Simulation summary

Compound, Theory, Remark, Activation barrier with respect to the separately adsorbed reactants [eV]
"MoF* + H* → Mo* + HF* on tetragonal MoSi2 (112), Si-terminated surface", RPBE//rev-vdW-DF2, "the saddle is only one stage's, and another may be higher; DFT didn't follow the whole path; the top lies below the separated reactants or products", 1.99